Calculated properties

r2SCAN run on Ca2Zn2Bi3 (space group #2), neutral V_{Bi} (next to 3 Ca and 4 Zn), supercell size: 28 atoms finished: mean outward relaxation of the nearest neighbours around the defect = -0.454 Å, maximum atomic displacement in the host lattice = 2.300 Å